| compound | case | method | remark | passivation reaction energy (negative if exothermic) exchanging atoms with O2 molecules (Fermi level at mid-gap of GaN) [eV] | passivation reaction energy (negative if exothermic) from H2O, releasing H2 (Fermi level at mid-gap of GaN) [eV] |
|---|---|---|---|---|---|
| a Ga dangling bond (backed by three N) with added O near the interface of SiO2 on the polar faces of GaN | 0.7 Å into the GaN from interface 1, the Ga face, (0001), of GaN against SiO2 | DFT-r2SCAN | one site in one model; the site was built around H, so may be tight; a lower structure may be missing; the passivant also bonds to other atoms; not checked against measurements | -1.07 | 1.41 |